Computed values

ErCuP2 (erbium copper phosphide) (Pnma) | r2SCAN | ε2^inter(0.5 eV): 11 | ε2^inter(0.75 eV): 9.9 | ε2^inter(1 eV): 13 | ε2^inter(1.25 eV): 13 | ε2^inter(1.5 eV): 15 | ε2^inter(2 eV): 13
ZnSnF4 (zinc tin fluoride) (C2/c) | r2SCAN | F 2p electron count per atom (filled states): 5.7 | fluorine 2p band centre (filled states only, valence band top at zero): -4.23 eV
C8H9NO9Zn (P-1) | r²SCAN with spin–orbit coupling | r2SCAN band gap with spin-orbit coupling: 2.63 eV
KNa9Tl3 intermetallic (C2/m) | r2SCAN | DOS at the Fermi level (SOC included): 0.41 per eV per atom